Crystal; Symmetry; Theory; Remark; ω_max(Γ) [cm⁻¹]
LaCrSi2; Cmcm; PBEsol; "not the ground state; without LO-TO splitting"; 423